Calculated properties

1. Ni (Im-3m): PBE magnetization M 0.50 μB/atom; vs experimental value: Ni (bcc, Im-3m): saturation moment per atom = 0.52 μB (film, grown on GaAs(100), thickness up to 3.5 nm)
2. Fe3CoPt4 (C2/m): PBEsol magnetization M 1.54 μB/atom
3. Fe5 Pd1 (P-3m1): PBE (remark: not the ground state) magnetization M 2.28 μB/atom
4. CaCl2-type VO2 (Pnnm): PBEsol magnetization M 0.33 μB/atom